[r²SCAN+rVV10] Im-3m Li(100) on top of P6₃/mmc NiSb(10-10): separation work = 1.91 J m⁻², minimum distance across the interface d_min = 2.50 Å, ΔΦ (Li relative to NiSb) = -1.66 eV
[r²SCAN+rVV10] Fm-3m PbTe(110) on top of I-42d ZnGeAs₂(110): separation work = 0.522 J m⁻², minimum distance across the interface d_min = 2.62 Å, interface dipole Δ = -0.445 eV
[r²SCAN+rVV10] Fm-3m Au(111) on top of P-3m1 ThCu₂P₂(0001) (remark: this method failed a lab check: work of separation): separation work = 1.68 J m⁻²
[r²SCAN+rVV10] Pnma SrGd2O4(100) on Pbcn MgTe2O5(010): separation work = 1.04 J m⁻², minimum distance across the interface d_min = 1.95 Å, interface dipole Δ = -2.09 eV
[r²SCAN+rVV10] two-layer V₂CS₂ (remark: this method failed a lab check: work of separation): interfacial work of separation = 0.404 J m⁻²
[r²SCAN+rVV10] Pm-3m HfRu(110) on top of Pm-3n V₃Si(110): separation work = 4.67 J m⁻², minimum distance across the interface d_min = 2.27 Å, ΔΦ (HfRu relative to V₃Si) = -0.310 eV
[r²SCAN+rVV10] Fm-3m Al(110) on top of P2₁/m PbTi₃O₇(100), coincidence cell 3 (remark: this method failed a lab check: work of separation): separation work = 1.09 J m⁻²
[r²SCAN+rVV10] R3m InGaZnO₄(11-20) on top of Fm-3m SrS(100): separation work = 0.714 J m⁻², minimum distance across the interface d_min = 2.53 Å, interface dipole Δ = 1.05 eV
[r²SCAN+rVV10] P-3m1 MgO2H2(0001) on Pn-3m SiC2N4(111): separation work = 0.585 J m⁻², minimum distance across the interface d_min = 1.66 Å, interface dipole Δ = -2.86 eV
[r²SCAN+rVV10] P6₃/mmc GaSe(0001) on top of Pna2₁ ZnSiN₂(100): separation work = 0.387 J m⁻², minimum distance across the interface d_min = 3.17 Å, interface dipole Δ = -0.259 eV
[r²SCAN+rVV10] P-3m1 PtSe₂(0001) on top of Pmn2₁ Cu₂CdGeS₄(010) (remark: this method failed a lab check: work of separation): separation work = 0.414 J m⁻²
[r²SCAN+rVV10] Pa-3 MgSe2(110) on Pm-3m SrTiO3(110), fit 2: separation work = 1.12 J m⁻², minimum distance across the interface d_min = 1.95 Å, interface dipole Δ = 1.14 eV
[r²SCAN+rVV10] P4/nmm BaHI(001) on top of Fd-3m C(100): separation work = 0.323 J m⁻², minimum distance across the interface d_min = 2.40 Å
[r²SCAN+rVV10] F-43m BN(110) on top of Fm-3m RbH(110), coincidence cell 4: separation work = 1.17 J m⁻², minimum distance across the interface d_min = 1.25 Å, interface dipole Δ = 4.53 eV
[r²SCAN+rVV10] Pm-3m CoAl(110) on Pm-3m ZrRh3(110): separation work = 4.49 J m⁻², minimum distance across the interface d_min = 2.49 Å, ΔΦ (CoAl relative to ZrRh₃) = 0.539 eV
[r²SCAN+rVV10] P-4m2 AlGaAs₂(100) [zincblende (110)] on top of Amm2 BaTiO₃(010): separation work = 1.65 J m⁻², minimum distance across the interface d_min = 1.81 Å, interface dipole Δ = 1.82 eV